crystal & space group & case & method & minimum optical phonon frequency ω$_{min}$ at the Γ point (imaginary modes negative) [cm-1] \\
\hline
tetragonal TaBi$_2$KO$_6$ & P4mm & - & MACE-MPA-0 (machine-learned potential) & -149.6 \\
B2 CoAl & Pm-3m & +2.25% uniaxial strain along [001] & DFT-PBEsol & 335.0 \\
L10 FeNi & - & +1.6% [001] uniaxial strain & DFT-PBEsol & 205.3 \\
trigonal InBNP & P3m1 & - & PET-OMAD-S+D3(BJ) (machine-learned potential) & -27.32 \\